Computed values

With HSE06 on r2SCAN geometries, we obtain for a Zn atom (bonded to 4 O; 3.42 Å from the defect) at an O vacancy holding one H (charge -1; as H on metal; the missing O was bonded to 1 In, 1 Ga and 2 Zn; nearest metals Ga at 1.9 Å, Zn at 2.1 Å, In at 2.3 Å, Ga at 2.4 Å and Zn at 2.5 Å) in melt-quenched amorphous InGaZnO4 (quench rate 270 K/ps) (remark: such values missed their lab check; a learned potential made the glass; metals trap two of the electrons, and in HSE06 such forms are almost never as stable as charge +1) a C_Q (e²qQ/h) of ⁶⁷Zn of 39.3 MHz.